cubic BaPtSi (barium platinum silicide) [P213] / CHGNet 0.3.0 (machine-learned potential) / V/N 25.3 Å³ per atom
tetragonal ZrCuSiP [P4/nmm], neutral missing P atom (V_P), 32-site supercell / GGA-PBEsol / avg. 1NN radial relaxation around the defect (+ outward, − inward) -0.015 Å / max. displacement of host atoms 0.081 Å